* MoCu2Rh [P-6m2], Mn substituting for Mo, 11.1% Mn: LDA lattice constant a 2.613 Å, lattice parameter c 8.611 Å, ⟨d⟩ from the doped site to its 12 NNs 2.602 Å, change in average atomic volume -0.935 %
* Sc4AlN5 [C2/m], neutral N vacancy (next to 1 Al and 5 Sc), 30-atom cell: PBE average outward movement of the atoms coordinating the defect site 0.077 Å, greatest distance moved by any host atom 0.130 Å
* TiAsI [P3m1], sheet, 1 layer: rev-vdW-DF2 formation energy from the elements -0.62 eV atom⁻¹
* chalcopyrite AgInSe2, neutral missing Ag atom, 32-atom supercell, elemental reference states: SevenNet-l3i5 (machine-learned potential) defect formation enthalpy ΔHf 0.65 eV